First-principles data

Formula, Space group, Functional, Result
C14H11F2N3S, No. 2, r2SCAN+rVV10, "electrons per atom (filled shells, S 3p) 3.9; band centre from the valence band top (filled shells, S 3p) -2.94 eV; electrons per atom (filled shells, F 2p) 5.3; band centre from the valence band top (filled shells, F 2p) -5.94 eV"
Fe2 O11 V3 Zn1, No. 2, r2SCAN+U, "electrons per atom (filled shells, Zn 3d) 9.9; band centre from the valence band top (filled shells, Zn 3d) -5.61 eV; electrons per atom (filled shells, Fe 3d) 5.9; band centre from the valence band top (filled shells, Fe 3d) -5.37 eV; electrons per atom (filled shells, V 3d) 2.9; band centre from the valence band top (filled shells, V 3d) -4.97 eV"